Crystal & Space group & Theory & Remark & Maximum magnetic moment on an individual atom [Bohr magnetons] & Magnetisation μ_0M [T] & Magnitude of the spin polarisation P at the Fermi energy [%] & Energy by which FM order is favored over the best competing order [meV per magnetic atom] \\
\hline
B2 C2 Ta2 W1 & #194 & r²SCAN & the magnetic order is undecided & 0.07 & 0.08 & 27 & 0.9 \\
Ho1 Sc7 Se2 & #28 & r²SCAN & 4f moments left out; the magnetic order is undecided & 0.47 & 0.00 & 0.00 & -1 \\